Simulation summary

At the r2SCAN meta-GGA level, Ti at the Hf position (TiHf) in HfO2 [Pca21] (net spin 2 μB at charge +2 and 1 μB at charge +1) (remark: the same atoms are lower as another defect; one charge would lose its carrier to a band; such energies were too low in their lab check) shows a classical (Franck-Condon) emission energy for radiative electron capture at charge +2 of 4.23 eV and a vertical hole photoionization energy of the defect in charge state +2 of 0.71 eV.
According to HSE06 hybrid DFT, a vacancy of N next to a vacancy of Si in beta-Si3N4 [P63/m] (on the N site with 3 Si neighbours at a mean 1.73 Å, net spin 0 μB at charge -1 and 1 μB at charge -2, in a metastable form at charge -1) (remark: a lower electronic state was found; one charge is never the lowest (negative U); such energies were too low in their lab check) has a classical (Franck-Condon) emission energy for radiative electron capture at charge -1 of 4.60 eV, a vertical photoionization energy for electron emission from charge state -2 of 5.46 eV, a classical (Franck-Condon) emission energy for radiative hole capture at charge -2 of 0.31 eV and a vertical hole photoionization energy of the defect in charge state -1 of 1.17 eV.
According to HSE06 hybrid DFT, interstitial Zn (Zn_i) in Si-I (net spin 1 μB at charge +1 and 0 μB at charge 0) (remark: such energies were too low in their lab check) has a classical (Franck-Condon) emission energy for radiative electron capture at charge +1 of 0.41 eV, a vertical photoionization energy for electron emission from charge state 0 of 0.43 eV, a classical (Franck-Condon) emission energy for radiative hole capture at charge 0 of 0.71 eV and a vertical hole photoionization energy of the defect in charge state +1 of 0.73 eV.
According to HISS, Ir on Si's site in alpha-quartz SiO2 [P3221] (net spin 1 μB at charge +2 and 0 μB at charge +1) (remark: such values missed their lab check) has a classical (Franck-Condon) emission energy for radiative electron capture at charge +2 of 7.27 eV and a vertical hole photoionization energy of the defect in charge state +2 of 1.70 eV.
According to r2SCAN meta-GGA, a Si-site vacancy complexed with a Si-site vacancy (VSi–VSi) in 4H-CSi [P63mc] (on the hexagonal site of Si and the hexagonal site of Si, net spin 6 μB at charge -2 and 5 μB at charge -3, in a metastable form at charge -2) (remark: the same atoms are lower as another defect; the spin is unsure; the pair isn't bound at some charges; such energies were too low in their lab check) has a classical (Franck-Condon) emission energy for radiative electron capture at charge -2 of 0.72 eV, a vertical photoionization energy for electron emission from charge state -3 of 1.15 eV, a classical (Franck-Condon) emission energy for radiative hole capture at charge -3 of 1.46 eV and a vertical hole photoionization energy of the defect in charge state -2 of 1.89 eV.